{"compound": "zinc-blende ZnSe", "space_group": "F-43m, no. 216", "system": "under an applied pressure of 1.5 GPa", "method": "mBJ", "hole effective mass m_h* harmonically averaged over directions [mₑ]": 0.395, "experiment": "ZnSe (zincblende, F-43m) at ambient pressure: hole mass = 0.6 m_e"}
{"compound": "tetragonal Al2GaInP4", "space_group": "P-42m, no. 111", "method": "PBEsol", "hole effective mass m_h* harmonically averaged over directions [mₑ]": 0.278, "G_H [GPa]": 42.84, "VRH-averaged elastic modulus E [GPa]": 109.2, "elastic stiffness c11 [GPa]": 121.0, "elastic stiffness c12 [GPa]": 61.75}
{"compound": "cubic cadmium selenide", "space_group": "F-43m, no. 216", "method": "RPBE", "hole effective mass m_h* harmonically averaged over directions [mₑ]": 0.167, "experiment": "CdSe (P63mc): hole mass = 0.6 m_e"}
{"compound": "zinc-blende indium phosphide", "system": "-1.2% uniaxial deformation along [110]", "method": "TPSS", "hole effective mass m_h* harmonically averaged over directions [mₑ]": 0.118, "experiment": "unstrained InP (F-43m): hole mass = 0.64 m_e (weighted average)"}
{"compound": "rock-salt cesium chloride", "space_group": "Fm-3m, no. 225", "method": "PBE", "remark": "doubtful", "hole effective mass m_h* harmonically averaged over directions [mₑ]": 2.183}
{"compound": "monoclinic InAl2Cu3O6", "space_group": "C2/m, no. 12", "method": "PBEsol", "remark": "doubtful", "hole effective mass m_h* harmonically averaged over directions [mₑ]": 2.706}
{"compound": "tetragonal LiKTe", "space_group": "P4/nmm, no. 129", "method": "r2SCAN+D3(BJ)", "remark": "doubtful", "hole effective mass m_h* harmonically averaged over directions [mₑ]": 0.693}
{"compound": "hexagonal lithium phosphide", "space_group": "P63/mmc, no. 194", "system": "+1.5% (11-20) biaxial strain, out-of-plane dimension fixed", "method": "PBE", "hole effective mass m_h* harmonically averaged over directions [mₑ]": 0.600, "ΔE vs. the undeformed cell [meV/atom]": 2.055, "mean in-plane stress (negative in compression) [GPa]": 1.447}
{"compound": "trigonal CdBeSSe", "space_group": "P3m1, no. 156", "system": "-2.25% biaxial strain parallel to (0001)", "method": "revPBE", "hole effective mass m_h* harmonically averaged over directions [mₑ]": 0.366}
{"compound": "rhombohedral Ge2STe", "space_group": "R3m, no. 160", "system": "+1.5% (0001) biaxial strain, out-of-plane dimension fixed", "method": "rev-vdW-DF2", "remark": "doubtful", "hole effective mass m_h* harmonically averaged over directions [mₑ]": 0.270}
{"compound": "zinc-blende tin carbide", "method": "LDA", "hole effective mass m_h* harmonically averaged over directions [mₑ]": 0.184}
{"compound": "rhombohedral GeSi3", "space_group": "R3m, no. 160", "method": "PBEsol", "hole effective mass m_h* harmonically averaged over directions [mₑ]": 0.186, "G_H [GPa]": 59.71, "VRH-averaged elastic modulus E [GPa]": 145.9, "elastic stiffness c11 [GPa]": 175.1, "elastic stiffness c12 [GPa]": 48.61}
{"compound": "sphalerite zinc telluride", "system": "-2.4% biaxial strain parallel to (001)", "method": "revPBE+D3(BJ)", "hole effective mass m_h* harmonically averaged over directions [mₑ]": 0.202, "ΔE vs. the undeformed cell [meV/atom]": 6.402, "mean in-plane stress (negative in compression) [GPa]": -1.589, "experiment": "unstrained ZnTe (zincblende, F-43m): hole mass = 0.6 m_e"}
{"compound": "cubic Sr3BaCl8", "space_group": "Pm-3m, no. 221", "method": "PBE", "hole effective mass m_h* harmonically averaged over directions [mₑ]": 1.148, "ΔE_mix vs. Fm-3m SrCl2 and Fm-3m BaCl2 [meV/atom]": 5.851}
{"compound": "tetragonal Al2MgGeN4", "space_group": "I-4, no. 82", "method": "PBEsol", "remark": "doubtful", "hole effective mass m_h* harmonically averaged over directions [mₑ]": 1.536}
{"compound": "rhombohedral AlInN2", "space_group": "R3m, no. 160", "system": "+1.5% biaxial strain parallel to (0001)", "method": "r2SCAN+rVV10", "hole effective mass m_h* harmonically averaged over directions [mₑ]": 0.397}
{"compound": "zinc-blende BP", "space_group": "F-43m", "system": "+3.38% shear strain between [110] and [001]", "method": "r2SCAN+D4", "hole effective mass m_h* harmonically averaged over directions [mₑ]": 0.279, "ΔE vs. the undeformed cell [meV/atom]": 8.319, "τ [GPa]": 6.856}
{"compound": "rock-salt strontium telluride", "space_group": "Fm-3m, no. 225", "system": "+2.4% (110) biaxial strain, out-of-plane dimension fixed", "method": "LDA", "hole effective mass m_h* harmonically averaged over directions [mₑ]": 0.316, "ΔE vs. the undeformed cell [meV/atom]": 11.40, "mean in-plane stress (negative in compression) [GPa]": 2.051}
{"compound": "tetragonal InAlCu2Te4", "space_group": "I-4, no. 82", "method": "PBEsol", "hole effective mass m_h* harmonically averaged over directions [mₑ]": 0.147, "G_H [GPa]": 22.90, "VRH-averaged elastic modulus E [GPa]": 60.21, "max. Γ phonon freq. (computed cell) [1/cm]": 297.1, "ΔE_mix vs. I-42d CuInTe2 and I-42d CuAlTe2 [meV/atom]": 2.520, "Poisson's ratio (Voigt–Reuss–Hill average)": 0.314}
{"compound": "3C-silicon carbide", "method": "mBJ", "hole effective mass m_h* harmonically averaged over directions [mₑ]": 0.509, "experiment": "hole mass = 0.45 m_e (3C)"}
{"compound": "scheelite-type SrMoO4", "space_group": "I41/a", "method": "PBE", "hole effective mass m_h* harmonically averaged over directions [mₑ]": 2.791}
{"compound": "diamond (carbon)", "system": "-2% biaxial strain parallel to (001)", "method": "GFN1-xTB (tight binding)", "hole effective mass m_h* harmonically averaged over directions [mₑ]": 0.408, "ΔE vs. the undeformed cell [meV/atom]": 17.36, "mean in-plane stress (negative in compression) [GPa]": -25.70, "experiment": "unstrained C (diamond, Fd-3m): hole mass = 0.75 m_e (298 K)"}
{"compound": "zinc-blende BeSe", "space_group": "F-43m", "system": "-2.25% biaxial strain in the (001) plane, other dimensions held", "method": "PBEsol", "hole effective mass m_h* harmonically averaged over directions [mₑ]": 0.345, "ΔE vs. the undeformed cell [meV/atom]": 11.97, "mean in-plane stress (negative in compression) [GPa]": -4.623}
{"compound": "zinc-blende cadmium telluride", "method": "PBE", "hole effective mass m_h* harmonically averaged over directions [mₑ]": 0.131, "experiment": "hole mass = 0.72 m_e"}
{"compound": "monoclinic In2ScNa3S6", "space_group": "C2/m, no. 12", "method": "LDA (VWN)", "remark": "doubtful", "hole effective mass m_h* harmonically averaged over directions [mₑ]": 1.058}
{"compound": "orthorhombic AlGaInAs3", "space_group": "Imm2, no. 44", "method": "PBE", "remark": "doubtful: the gap is so narrow that the bands may be inverted", "hole effective mass m_h* harmonically averaged over directions [mₑ]": 0.058}
{"compound": "rhombohedral boron suboxide", "space_group": "R-3m, no. 166", "method": "PBEsol", "remark": "doubtful", "hole effective mass m_h* harmonically averaged over directions [mₑ]": 0.542}
{"compound": "trigonal InAl2N3", "space_group": "P-3m1, no. 164", "method": "PBEsol", "remark": "doubtful", "hole effective mass m_h* harmonically averaged over directions [mₑ]": 0.678}
{"compound": "trigonal ZnBeSeTe", "space_group": "P3m1, no. 156", "method": "mBJ", "hole effective mass m_h* harmonically averaged over directions [mₑ]": 0.427}
{"compound": "rock-salt calcium sulfide", "system": "-2% uniaxial deformation along [001]", "method": "PBEsol+D3", "hole effective mass m_h* harmonically averaged over directions [mₑ]": 0.452}
{"compound": "rhombohedral GaBAsSb", "space_group": "R3m, no. 160", "method": "LDA", "hole effective mass m_h* harmonically averaged over directions [mₑ]": 0.157}
{"compound": "cubic potassium magnesium hydride", "space_group": "Pm-3m, no. 221", "system": "-2.25% uniaxial deformation along [111]", "method": "PBE+D3(BJ)", "hole effective mass m_h* harmonically averaged over directions [mₑ]": 0.681, "ΔE vs. the undeformed cell [meV/atom]": 1.966, "uniaxial stress (+ tensile, − compressive) [GPa]": -2.157}